CCSD(T)//ωB97X-D3(BJ) predicts that the gas-phase dissociation AlMe(NMe2) → AlMe + NMe2 (remark: not checked against measurements) has a BDE at 0 K of 2.40 eV.

LAK on r2SCAN geometries predicts that an O atom (bonded to 2 In and 2 Ga; 3.76 Å from the defect) at interstitial H (charge +1; as a hydroxyl; nearest metals Ga at 2.4 Å, Ga at 2.6 Å, In at 2.7 Å, In at 2.8 Å and In at 2.8 Å) in amorphous InGaZnO4 (remark: such values missed their lab check; a learned potential made the glass) has an oxygen-17 quadrupolar coupling C_Q of -2.36 MHz.

HSE06//r2SCAN+rVV10 predicts that the reaction HCl(g) → HCl(surface, split or whole) on otherwise bare amorphous HfO₂ slab carrying 15.1 adsorbed HCl per nm² (1.20 nm² supercell) (remark: not checked against measurements; a rebuilt layer, which a real surface needn't reach; one patch of a glass that a learned potential made) has a mean ΔE_rxn from zero up to this coverage of -0.81 eV and a coverage-averaged reaction energy, 10.0 nm⁻² → this coverage of -0.64 eV.

HSE06 (relaxed in HSE06) predicts that interstitial H in amorphous In-Ga-Zn oxide (In:Ga:Zn = 2:1:2) (161-atom sample no. 3) (remark: a learned potential made the glass; not checked against measurements; the RPA puts such levels lower in energy) has a conduction band minimum minus the (+1/-1) transition level from the lowest formation energy over sites in each charge state (only the hydride included for -1) of -1.06 eV and an E_c − E(+1/-1), lowest-energy site for each charge state of -0.74 eV.

HSE predicts that V_O with 2 added F near the a-HfO₂/a-InGaZn₄O₇ interface (6.7 Å into the a-InGaZn₄O₇ from interface 1) (remark: one site in one model; shallow levels aren't counted; a nearby site is lower; a lower state of another sort isn't counted) has a thermodynamically stable charge state for all Fermi levels in the gap of amorphous InGaZn₄O₇ of 0.00 e.

transition-state theory on r2SCAN+rVV10 predicts that the reaction NiCp2 → C10H9Ni* + H* (by C-H scission; NiCp2 = bis(cyclopentadienyl)nickel) on clean (0001) facet of Ru (1.01 nm² surface unit cell, gas-phase pressure of 10 Pa) (remark: this method missed its lab check on sticking probabilities; crowded by its periodic images) has a log10 of the rate constant of the reverse reaction in s⁻¹ at 250 °C of 6.5 and a log10 of the reactive sticking probability at 250 °C of 0.0.

transition-state theory on r2SCAN+rVV10 predicts that the reaction HfCp2Me2 → Hf(C5H5)2Me* + Me* (HfCp2Me2 = bis(cyclopentadienyl)dimethylhafnium) at a full inhibitor layer of pyridine (bound by pyridine → C5H4N* + ½ H2; 4.7 per nm²), less one molecule per cell, on clean (110) facet of W (1.48 nm² surface unit cell, gas-phase pressure of 10 Pa) (remark: not checked against measurements; a product has no bond to the surface, and might desorb; an unconfirmed saddle; the product can fall back, so it assumes a further step that takes 1 s; with estimated vibrations) has a log10 of the site-normalized net reaction rate in s⁻¹ at 150 °C, with competing channels neglected of -15.4, a log10 of the site-normalized net reaction rate in s⁻¹ at 250 °C, with competing channels neglected of -15.4 and a log10 of the site-normalized net reaction rate in s⁻¹ at 350 °C, with competing channels neglected of -15.5.

r2SCAN-D4//ωB97X-D3(BJ) gives dissociative electron capture by gaseous MoF₂ to give MoF + F⁻ (remark: not checked against measurements) a thermodynamic threshold (T = 0 K) of 1.96 eV.

HSE06-D3(BJ)//r2SCAN+rVV10 predicts that the reaction GaCl3* + PMe3(g) → GaCl3(PMe3)* at a top Ga atom (originally bonded to 3 O) on bare β-Ga2O3(010) (1.37 nm² cell) (remark: not checked against measurements; a state may be metastable; the surface is metastable, as it has a lower form) has an energy change on ligand uptake of -1.13 eV.

PBE0-D3(BJ)//ωB97X-D3(BJ) predicts that dissociative electron capture by gaseous TiOI₂ to give TiOI + I⁻ (remark: not checked against measurements) has a thermodynamic threshold (T = 0 K) of 0.02 eV.

optB88-vdW//rev-vdW-DF2 predicts that the reaction MoCp(CO)2* → Mo(CO)2* + (Cp)* on Mo(110) precovered with 11.4 O per nm² (1.75 nm² cell) (remark: the same calculation in rev-vdW-DF2 missed its lab check on clean surfaces' barriers; the layer has a lower arrangement that the search missed; the barrier may be far too high, as the path may not begin at the reactant's lowest pose; the clean surface's cell may differ in width) has a transition-state energy relative to that on the clean surface, both referenced to the gas phase of 3.66 eV.

HSE06 on r2SCAN+rVV10 geometries predicts that the tetragonal P42/nmc phase of ZrO₂ with Gd (6.25% of cation sites) and Ga (6.25% of cation sites), charge-balanced by vacancies on 3.12% of the O sublattice (0 GPa, Zr₂₈Gd₂Ga₂O₆₂ quasirandom supercell, single configuration) (remark: the same calculation in r2SCAN+rVV10 missed its lab check) has a total energy relative to the ferroelectric orthorhombic phase (Pca21) of -24.9 meV per formula unit.

r2SCAN+rVV10//rev-vdW-DF2 gives C₂H₅* dissociation into CH₃* + CH₂* on the nitrogen-terminated (10-11) surface of ε-TaN (remark: not checked against measurements) a reaction energy at infinite separation of the adsorbed species of -0.45 eV.

transition-state theory on HSE06-D3(BJ)//r2SCAN+rVV10 predicts that the reaction WF6 → WF5* + F* at a full inhibitor layer of acetic acid (bound by AcOH + OH* → C2H3O2* + H2O; 5.4 per nm²), less one molecule per cell, on amorphous Al₂O₃ surface with an OH density of 7.2 nm⁻² (1.11 nm² surface unit cell, gas-phase pressure of 10 Pa) (remark: not checked against measurements; a higher saddle may lie on the way; a surface atom is drawn up, over an unknown barrier; from a constrained structure, not a true saddle; one patch of a glass that a learned potential made; the reference layer relaxed to a lower form; the slab has a lower form; the top may be a constrained point on the way into the layer; with estimated vibrations) has a log10 of the rate constant from the adsorbed state in s⁻¹ at 400 °C of -9.1.

GGA-PBEsol gives the a fault with a vector of about [0.25 -0.5 0.25], which began as the Al-rich antiphase boundary on (1 0 1) with displacement vector 1/2[1 -1 0] in L12 Al3Lu (remark: not checked against measurements; it slid to another displacement vector as it relaxed) an antiphase domain boundary energy at the elemental aluminum chemical potential of 0.332 J m-2.

B2GP-PLYP-D3(BJ)//ωB97X-D3(BJ) gives the reaction SiH₂(g) + e⁻ → SiH⁺(g) + H(g) + 2e⁻ (remark: not checked against measurements) a thermodynamic threshold (T = 0 K) of 11.01 eV.

optB88-vdW//rev-vdW-DF2 gives SiClF3 adsorbed on Si/Ti-terminated Ti5Si3(0001) (remark: the same calculation in rev-vdW-DF2 missed its lab check on binding energies; the program warned about an electronic state; some starts fell apart, so it may be short-lived) a harmonic Gibbs free energy of adsorption at 10 Pa and 200 °C of -0.56 eV, a harmonic Gibbs free energy of adsorption at 10 Pa and 300 °C of -0.30 eV and a harmonic Gibbs free energy of adsorption at 10 Pa and 400 °C of -0.04 eV.

PBE0-D3(BJ)//ωB97X-D3(BJ) predicts that dissociative electron capture by gaseous SiHClBr₂ to give SiHBr₂ + Cl⁻ (remark: not checked against measurements) has a thermodynamic threshold (T = 0 K) of 0.98 eV.

ωB97X-D3(BJ) gives gaseous GaMe2(NMe2)⁻ (doublet, anion of: (dimethylamido)dimethylgallium) (remark: the ion is at best metastable) a Hirshfeld charge on Ga of 0.08 e, a Hirshfeld charge on each CH3 ligand of -0.32 e, a Hirshfeld charge on the NMe2 ligand of -0.43 e, an unpaired spin population on gallium from Hirshfeld analysis of 0.69, a Hirshfeld spin population of each methyl group bound to the central atom of 0.1 and a Hirshfeld spin population on the dimethylamido ligand of 0.11.

PBEsol on HSE06 geometries predicts that a complex of phosphorus at the nitrogen position and a nitrogen monovacancy in GaN (gallium(III) nitride) (charge 0, spin 1/2, about Cs symmetry, nucleus: Ga with 4 N at 1.94 to 1.96 Å, 5.57 Å from the atom with the most spin, mean of 2 alike) has a ⁶⁹Ga quadrupole coupling constant of 5.13 MHz and a net unpaired spin inside the atomic Voronoi polyhedron of 0.006 electrons.

B2GP-PLYP-D3(BJ)//ωB97X-D3(BJ) gives gaseous SbMe2(NHMe) (name: dimethyl(methylamido)antimony) (remark: not checked against measurements; the ion is at best metastable) an electron affinity (adiabatic) of -0.71 eV and a VDE (anion) of 0.49 eV.

HISS predicts that nitrogen substituting for oxygen in amorphous indium zinc oxide with In:Zn = 1:3 (E_F at CBM, vs. ½N₂ and ½O₂, original O-site coordination: 1 Zn (2.02 Å) + 3 In (2.11, 2.11, 2.45 Å)) (remark: a learned potential made the glass; not checked against measurements, and a related check on crystals missed; one site in one model) has a formation energy of the defect in the +1 charge state of 5.99 eV and a formation energy of the defect in the -1 charge state of 4.07 eV.

PBEsol + transition-state theory with r2SCAN vibrations predicts that CuAl in #12 (0.2 at% Al above stoichiometry, axes chosen so that β = 125°) (remark: the same calculation in r2SCAN missed its lab check on diffusion in compounds; leaves out a mechanism that could be faster; a lower path may exist) has a diffusion activation energy Q of Cu along [010] for net transport, not tracer diffusion, at 300 °C of 1.42 eV, a lg D of Cu parallel to b at 100 °C, mass-transport diffusivity rather than tracer diffusivity, D in cm² s⁻¹ of -22.4, a lg D of Cu parallel to b at 300 °C, mass-transport diffusivity rather than tracer diffusivity, D in cm² s⁻¹ of -15.6 and a lg D of Cu parallel to b at 400 °C, mass-transport diffusivity rather than tracer diffusivity, D in cm² s⁻¹ of -13.8.

scalar-relativistic LDA predicts that the V + Ta system (two neutral atoms in free space) (lowest electronic state found, classical scattering, repulsive part of the potential, vs. center-of-mass energy) (remark: not checked against measurements) has a momentum-transport cross section for collisions at 100 eV of 3.77 Å², a momentum-transport cross section for collisions at 300 eV of 2.52 Å², a momentum-transport cross section for collisions at 1000 eV of 1.47 Å² and a momentum-transport cross section for collisions at 3000 eV of 0.799 Å².